First-principles data

We ran non-SCC DFTB (tight binding) on 4H-SiC (P63mc starting geometry (form 2)) (remark: doubtful: it includes the strain energy of another functional's geometry) and found that its relative energy E_rel (reference: P3m1 structure) is -731.3 meV atom⁻¹.